First-principles data

rhombohedral Ga2CaSb2 (#166) was studied in PET-MAD-S 1.6 (machine-learned potential), where its VRH shear modulus G equals 25.51 GPa, its E_Hill equals 64.64 GPa, its C11 equals 90.72 GPa, its C12 equals 25.00 GPa, its C13 equals 31.87 GPa and its C33 equals 61.35 GPa.
cubic TiInO3 (#221) was studied in GGA-PBE, where its mean density of states in a window of roughly ±0.2 eV centred on EF equals 0.275 states/eV per atom.
rhombohedral Zn5CaO6 (#146) was studied in GGA-PBEsol, where its frequency of the lowest Γ-point optical mode (negative values denote imaginary frequencies) equals 95.90 1/cm.
Within MACE-MPA-0 (machine-learned potential), hexagonal Ni2SeS (#187) is found to have a formation energy of -0.2 eV per atom.